We ran PET-OMat-S (machine-learned potential) on CrHfN (space group P4/nmm) and found that its shear modulus (Hill average) is 128.0 GPa, its Young's modulus (Hill average) is 324.1 GPa, its elastic constant C11 is 404.1 GPa, its elastic constant C12 is 172.8 GPa, its elastic constant C13 is 131.0 GPa and its elastic constant C33 is 402.7 GPa.
When Zn4ScAlO7 (space group P63/mmc) is calculated with MACE-MPA-0 (machine-learned potential), the shear modulus (Hill average) is 55.56 GPa, the Young's modulus (Hill average) is 148.9 GPa, the elastic constant C11 is 237.6 GPa, the elastic constant C12 is 122.5 GPa, the elastic constant C13 is 102.7 GPa and the elastic constant C33 is 260.6 GPa.
When TlSbSe2 (space group R-3m) is calculated with GGA-PBEsol, the shear modulus (Hill average) is 23.98 GPa, the Young's modulus (Hill average) is 60.96 GPa, the elastic constant C11 is 82.21 GPa, the elastic constant C12 is 22.69 GPa, the elastic constant C13 is 33.32 GPa and the elastic constant C33 is 58.21 GPa.
When ZnKN3O6 (space group R3) is calculated with SevenNet-l3i5 (machine-learned potential), the shear modulus (Hill average) is 11.18 GPa, the Young's modulus (Hill average) is 29.15 GPa, the elastic constant C11 is 40.39 GPa, the elastic constant C12 is 14.98 GPa, the elastic constant C13 is 17.61 GPa and the elastic constant C33 is 42.13 GPa.
We ran SevenNet-l3i5 (machine-learned potential) on GdScCu4 (space group Pnnm) and found that its shear modulus (Hill average) is 18.26 GPa, its Young's modulus (Hill average) is 51.26 GPa, its highest zone-centre vibration of the computed cell is 207.4 cm⁻¹, its energy relative to the Pmna order is 2.042 meV/atom, its Poisson's ratio (Hill average) is 0.404 and its longitudinal speed of sound in a polycrystal is 3.891 km/s.
We ran r²SCAN on MgCd5S3Te3 (space group P3m1) (on the lattice of MgHg5S3Te3) and found that its shear modulus (Hill average) is 15.23 GPa, its Young's modulus (Hill average) is 40.96 GPa, its elastic constant C11 is 65.01 GPa, its elastic constant C12 is 34.89 GPa and its elastic constant C13 is 29.79 GPa.
When Au3Ta2 (space group I4/mmm) is calculated with PET-MAD-S 1.6 (machine-learned potential), the shear modulus (Hill average) is 57.58 GPa, the Young's modulus (Hill average) is 154.5 GPa, the elastic constant C11 is 241.5 GPa, the elastic constant C12 is 133.7 GPa, the elastic constant C13 is 126.2 GPa and the elastic constant C33 is 216.5 GPa.
When IrNi2Ge4 (space group R-3m) is calculated with PET-OMat-S (machine-learned potential), the shear modulus (Hill average) is 51.11 GPa, the Young's modulus (Hill average) is 135.7 GPa, the elastic constant C11 is 182.7 GPa, the elastic constant C12 is 125.5 GPa, the elastic constant C13 is 74.28 GPa and the elastic constant C33 is 268.4 GPa.
When WCd3N4 (space group I-42m) is calculated with MACE-MPA-0 (machine-learned potential), the shear modulus (Hill average) is 32.15 GPa, the Young's modulus (Hill average) is 88.04 GPa, the elastic constant C11 is 141.9 GPa, the elastic constant C12 is 99.14 GPa, the elastic constant C13 is 97.79 GPa and the elastic constant C33 is 136.2 GPa.
When pyrochlore lead pyrotantalate is calculated with MACE-MPA-0 (machine-learned potential), the shear modulus (Hill average) is 77.99 GPa, the Young's modulus (Hill average) is 202.9 GPa, the elastic constant C11 is 255.4 GPa, the elastic constant C12 is 126.9 GPa, the elastic constant C44 is 88.75 GPa and the Poisson's ratio (Hill average) is 0.301.
When Rb3CoH6 (space group Fm-3m) is calculated with SevenNet-l3i5 (machine-learned potential), the shear modulus (Hill average) is 13.85 GPa, the Young's modulus (Hill average) is 36.01 GPa, the elastic constant C11 is 51.55 GPa, the elastic constant C12 is 19.23 GPa, the elastic constant C44 is 12.49 GPa and the Poisson's ratio (Hill average) is 0.300.
We ran PET-OMat-S (machine-learned potential) on Sc2MnCdC (space group P4/mmm) (remark: not the ground state) and found that its shear modulus (Hill average) is 70.91 GPa, its Young's modulus (Hill average) is 173.3 GPa, its elastic constant C11 is 221.4 GPa, its elastic constant C12 is 14.57 GPa, its elastic constant C13 is 52.29 GPa and its elastic constant C33 is 266.0 GPa.
When Co4RhTa (space group F-43m) is calculated with r²SCAN (remark: doubtful), the shear modulus (Hill average) is 84.32 GPa, the Young's modulus (Hill average) is 225.7 GPa, the elastic constant C11 is 339.6 GPa, the elastic constant C12 is 179.1 GPa, the elastic constant C44 is 87.16 GPa and the Poisson's ratio (Hill average) is 0.338.
We ran DFT-LDA on AgCdSbS4 (space group I-4) (remark: doubtful: it relaxed to a cell whose proportions differ from the given one's by over 8%) and found that its shear modulus (Hill average) is 12.30 GPa, its Young's modulus (Hill average) is 32.76 GPa, its elastic constant C11 is 42.58 GPa, its elastic constant C12 is 19.42 GPa, its elastic constant C13 is 34.07 GPa and its elastic constant C33 is 51.44 GPa.
When ordered Hg0.5Cd0.5Te (space group P-4m2) is calculated with GGA-PBEsol, the shear modulus (Hill average) is 13.74 GPa, the Young's modulus (Hill average) is 37.14 GPa, the elastic constant C11 is 64.11 GPa, the elastic constant C12 is 24.94 GPa, the elastic constant C13 is 36.14 GPa and the elastic constant C33 is 51.90 GPa.
We ran MACE-MPA-0 (machine-learned potential) on Al3NiRu4 (space group P4/mmm) and found that its shear modulus (Hill average) is 109.1 GPa, its Young's modulus (Hill average) is 277.6 GPa, its elastic constant C11 is 361.2 GPa, its elastic constant C12 is 110.1 GPa, its elastic constant C13 is 142.0 GPa and its elastic constant C33 is 315.9 GPa.